Computed values

* monoclinic Sr2In3Sn (space group Cm, no. 8): DFT (r2SCAN) elastic constant (C46) -4.5 GPa
* PbMgF6 (space group R-3): DFT (r2SCAN) elastic constant (C15) -3.6 GPa